Simulation summary

Formula, Symmetry, System, experiment, Method, Remark, Result
hexagonal Ta3Nb2WC6, "P-62m, No. 189", -, -, DFT (r2SCAN), -, crystallographic density Dx 11.99 g/cm³; average distance from each atom to its closest neighbor 2.243 angstrom; unit-cell edge length a 5.242 angstrom; unit-cell edge length c 5.730 angstrom; Nb–neighbour distance averaged over the 6 closest atoms 2.264 angstrom; W–neighbour distance averaged over the 6 closest atoms 2.226 angstrom
MgO, Fm-3m, "(001) surface, 12.6 Å film", MgO (Fm-3m): ionisation energy 6.7 eV (MIES), SCAN, -, VBM depth below vacuum 5.50 eV
Ge2N2O, Cmc21, "(010) surface, 5.8 Å film", -, PBE+D3, -, conduction band minimum below the vacuum level 4.66 eV
monoclinic W2MoGeSi5(010) surface, "Cm, No. 8", d_slab = 9.1 Å, -, r2SCAN+SOC, doubtful: it includes the strain energy of another functional's geometry, surface formation energy 2.25 J m⁻²
monoclinic Sn3S4Se2, "C2/m, No. 12", "freestanding sheet, layer count 1", -, SevenNet-0+D3(BJ) (machine-learned potential), -, energy of cleavage 0.29 J m⁻²
GeSiO4, P21, "neutral Ge-on-Si antisite, 24-atom cell, from the pure elements", -, LAK, doubtful: it includes the strain energy of another functional's geometry, defect formation energy 3.90 eV
monoclinic ordered W0.25Mo0.75Se0.75Te1.25, "Pm, No. 6", "neutral tellurium vacancy (V_Te) (site 3 of 5), 24-atom supercell", -, PBE+D3(BJ), -, electronic DOS in a window of about ±0.4 eV centered on the Fermi energy 0.410 states/eV per atom
tetragonal ordered Hf0.5Ti0.5Si0.5Ge0.5O4, "I-4m2, No. 119", -, -, WC, -, orientationally averaged effective hole mass (harmonic average) 2.136 m0; alloy formation enthalpy from the I-4m2 parent compounds HfTiSi2O8 and HfTiGe2O8 -2.542 meV per atom
orthorhombic NaTaO3(100) surface, "Cmcm, No. 63", d_slab = 3.6 Å, -, MS2, doubtful: it includes the strain energy of another functional's geometry, surface formation energy 0.42 J m⁻²
rhombohedral ordered In1.5Al0.5O3, "R3, No. 146", "tungsten substituting for indium (W_In) (site 1 of 3), substituted fraction x = 1/12", -, PW91, "doubtful: the moment doesn't fit the electron count, so bands are partly filled on this k-mesh", net spin magnetisation per cell 2.482 μB; largest on-site spin moment 1.684 μB
cubic CoAl, "P213, No. 198", -, -, DFT (PBEsol), -, unit-cell edge length a 4.545 angstrom
δ-GaSe, P63mc, "sheet, 1 layer", GaSe (phase not stated): electron affinity 3.35 eV, PBE+D3(BJ), -, conduction band minimum below the vacuum level 3.82 eV
ScAlN2, R-3m, "neutral N interstitial, 32-atom cell, from the pure elements", -, TPSS, doubtful: it includes the strain energy of another functional's geometry, defect formation energy 3.88 eV
monoclinic RuRh(100) surface, "C2, No. 5", d_slab = 5.7 Å, -, DFT (r2SCAN), doubtful: it includes the strain energy of another functional's geometry, surface formation energy 2.86 J m⁻²
ZnSiN2, R3m, "(11-20) surface, 9.2 Å film", -, optB88-vdW, doubtful: it includes the strain energy of another functional's geometry, surface formation energy 1.42 J m⁻²
tetragonal ordered Sn0.5Ge0.5O2, "P-421m, No. 113", "bismuth substituting for tin (Bi_Sn), substituted fraction x = 1/4", -, MACE-MPA-0 (machine-learned potential), -, ΔE_sub 2.64 eV